Simulation summary

1. the Σ3 (552)/(112)[1-10] asymmetric tilt grain boundary in bcc Mo: r²SCAN nearest-neighbor Mo-Mo distance (shortest) 2.45 Å
2. one Mo atom on free-standing monolayer 1H-MoS2 with O in place of one S of the upper face, at the transition state for passing through: r2SCAN+rVV10 nearest-neighbor Mo-Mo distance 2.45 Å, sheet distortion energy (E_dist) 7.50 eV
3. the (214) twin boundary in C11b MoSi2: r²SCAN nearest-neighbor Mo-Mo distance (shortest) 2.53 Å, min. Mo-Si interatomic distance, d_min 2.40 Å, nearest-neighbor Si-Si distance (shortest) 2.21 Å
4. (31-44) twin boundary of MoP with the WC structure: r²SCAN nearest-neighbor Mo-Mo distance (shortest) 2.89 Å, min. Mo-P interatomic distance, d_min 2.34 Å, nearest-neighbor P-P distance (shortest) 2.32 Å